Computed values

Calculations on H-decorated O vacancy near the interface of amorphous ZrO₂ on amorphous SiO₂ (0.3 angstroms inside the ZrO₂ (amorphous) from interface 1) with r2SCAN (remark: one site in one model; a lower structure may be missing; binding against interstitial H probably comes from the glass's unlike sites, not an attraction; not checked against measurements) yield an energy to release H to an interstitial site 4.0 Å into amorphous SiO₂, Fermi level at mid-gap of amorphous ZrO₂ of 1.01 eV.